At the RPBE level, zinc at a Σ5 coincidence-site-lattice symmetric tilt boundary in fcc Ir, (310) plane and [001] tilt axis (areal solute density 1.07 atoms/nm²) (remark: the same calculation in r2SCAN missed its lab check) shows a most negative segregation energy among the sites, from the most stable site in bulk Ir (negative = attractive) of -0.38 eV.